Simulation summary

## TiNbO4, (110) surface slab, film thickness ca. 7 Å, Miller indices {100} in the underlying tetragonal lattice, Se substitution at the outermost O positions
LDA results
work function: 5.47 eV

## bcc niobium, substitutional lutetium impurity (LuNb), substitution level 1/32
PBEsol results
lattice constant a: 3.285 Å
mean distance from the doped site to its 8 nearest neighbours: 2.927 Å
change in volume per atom: 1.122 %

## MoReS3Se (Cm, #8), isolated sheet, 3L
HSE06+D3(BJ) results
density of states within about 0.2 eV of the Fermi level: 0.349 states/eV per atom

## Mg3La3Pt2Pd (P-62m), (10-10) surface, 13.2 Å film
PBEsol results
work function: 2.77 eV

## strontium trisulfide, (100) surface slab, ~13 Å thick, outermost S replaced by Te
HSE06 results
ionization energy: 5.61 eV

## K5AuCl4 (C2/m), (010) surface, 6.7 Å film
r²SCAN+rVV10 results
ionization energy: 4.87 eV

## TiP2O6F2 (P-3m1, #164), isolated sheet, 3L
rVV10 results
calculated band gap: 2.29 eV

## InGa3Te2Se2 (P3m1, #156), neutral indium-on-selenium antisite defect (InSe) (site 3 of 4), vs. pure elements, 48 atoms/cell
LDA results
remark: doubtful: it includes the strain energy of another functional's geometry
defect formation energy: 2.44 eV

## (001) NbPtSi surface (Pnma, #62), thickness t = 3.7 Å
r2SCAN results
surface energy: 2.15 J/m2

## HgZn2SeTe2 (P1, #1), neutral mercury self-interstitial (Hg(i)), vs. pure elements, 24 atoms/cell
r²SCAN+D3(BJ)-ATM results
defect formation energy: 1.96 eV

## Y2ScAg (P4/mmm, #123)
SevenNet-0 (machine-learned potential) results
remark: without LO-TO splitting
top optical phonon: 138 cm-1

## (110) CoPt8 surface (I4/mmm, #139), thickness t = 17.5 Å
PBEsol results
work function: 5.68 eV